Computed values

At the DFT-r2SCAN level, PdAgZn2 in P4/mmm shows a density of states N(E) averaged over approximately EF ± 0.2 eV of 0.326 states/eV per atom and an average Fermi velocity of 9.370 10⁵ m/s.